[PBEsol] Ga4Mn4PdCo7 (space group Amm2), mid pair: shortest Pd–Pd distance = 4.024 Å
[r2SCAN] W15Pd (space group Cmmm), mid pair: shortest Pd–Pd distance = 4.483 Å
[r2SCAN] In9Au16Pd2 (space group Cm), far configuration: shortest Pd–Pd distance = 4.619 Å